Calculated properties

* keatite (SiO2) (P43212), F substituting for O (site 1 of 3), 1 in 24: PBEsol total spin magnetic moment of the cell 1 μ_B
* rhombohedral Mg1 Ni1 O3 (R-3), Va_Ni (q = 0) defect, cell size N_atoms = 40: r2SCAN total spin magnetic moment of the cell 4 μ_B, largest local magnetic moment (spin contribution) 0.694 μ_B